Calculated properties

1. AgMg2GaO4 (I-42m), +2.25% shear strain between [001] and [100]: GGA-PBEsol (remark: without LO-TO splitting) highest phonon wavenumber at q = 0 (without LO–TO splitting) 630 1/cm
2. BaCa3Si8 (R32): PET-MAD-S 1.6 (machine-learned potential) (remark: without LO-TO splitting) highest phonon wavenumber at q = 0 (without LO–TO splitting) 438 1/cm
3. AuZnIn (F-43m): SG4 (remark: without LO-TO splitting) highest phonon wavenumber at q = 0 (without LO–TO splitting) 148 1/cm
4. cubic ScNiCoIn (F4̄3m), with the lattice vectors of ScIrCoIn: GAM (remark: without LO-TO splitting) highest phonon wavenumber at q = 0 (without LO–TO splitting) 255 1/cm
5. cubic MgHf₃C₄ (Pm3̄m): HISS (remark: without LO-TO splitting) highest phonon wavenumber at q = 0 (without LO–TO splitting) 583 1/cm
6. hexagonal SnCdSeTe (P6₃mc): DFT-LDA (remark: without LO-TO splitting) highest phonon wavenumber at q = 0 (without LO–TO splitting) 200 1/cm
7. tetragonal TiGa₂Al (I4̄m2): HSE (remark: without LO-TO splitting) highest phonon wavenumber at q = 0 (without LO–TO splitting) 302 1/cm
8. rhombohedral ordered Mg₀.₄Zn₀.₆Se₀.₈Te₀.₂ (R3m), -1.2% uniaxial deformation along [11̄00]: HSE (remark: without LO-TO splitting) highest phonon wavenumber at q = 0 (without LO–TO splitting) 338 1/cm
9. cubic NbAgCo₄ (F4̄3m): HSE (remark: doubtful: the run may have ended in a false, metastable or unconverged electronic or spin state; without LO-TO splitting) highest phonon wavenumber at q = 0 (without LO–TO splitting) 349 1/cm
10. orthorhombic TaMo₅ (Cmmm), +1% (001) biaxial strain: PET-OMAD-S (machine-learned potential) (remark: without LO-TO splitting) highest phonon wavenumber at q = 0 (without LO–TO splitting) 252 1/cm
11. monoclinic Mo₂ReSSe₅ (Cm), -2.4% (001) biaxial strain: r2SCAN+D3(BJ) (remark: without LO-TO splitting) highest phonon wavenumber at q = 0 (without LO–TO splitting) 392 1/cm
12. tetragonal K₆S₂Se (I4/mmm): r²SCAN (remark: without LO-TO splitting) highest phonon wavenumber at q = 0 (without LO–TO splitting) 208 1/cm
13. trigonal CsScS₂O₈ (P3̄m1): r2SCAN+D3(BJ)-ATM (remark: without LO-TO splitting) highest phonon wavenumber at q = 0 (without LO–TO splitting) 1293 1/cm
14. KZn2BO3Cl2 (R32), +1.5% biaxial strain in the (0001) plane, other dimensions held: GGA-PBEsol (remark: without LO-TO splitting) highest phonon wavenumber at q = 0 (without LO–TO splitting) 1228 1/cm
15. tetragonal TbRu₂B₂ (I4/mmm), -1.5% [110] uniaxial strain, lateral dimensions fixed: GGA-PBEsol (remark: without LO-TO splitting) highest phonon wavenumber at q = 0 (without LO–TO splitting) 563 1/cm
16. rhombohedral ScBiS₃ (R3c), +1.6% [11̄00] uniaxial strain, lateral dimensions fixed: PET-OMAD-S (machine-learned potential) (remark: without LO-TO splitting) highest phonon wavenumber at q = 0 (without LO–TO splitting) 324 1/cm